| Crystal | Space group | Functional | Mean Bader basin volume (Ba) [Å³] | Mean Bader basin volume (Nb) [Å³] | Mean Bader basin volume (P) [Å³] |
|---|---|---|---|---|---|
| Ba₃NbP₄ | Pnma, no. 62 | r²SCAN+rVV10 | 27.9 | 17.1 | 32.4 |